[PBEsol] β-TaNO [P21/c], (001) surface, 10.2 Å film: electron affinity χ = 5.2 eV
[PBE] orthorhombic iridium nickel germanide IrNiGe2 [Pmn21, #31], (100) surface, thickness t = 5.4 Å: electronic density of states near the Fermi level (within about 0.2 eV) = 0.501 states/eV per atom